Simulation summary

Calculations on hexagonal PaNi3 (P63/mmc) with r2SCAN yield a net spin moment of 0.00 μB/atom.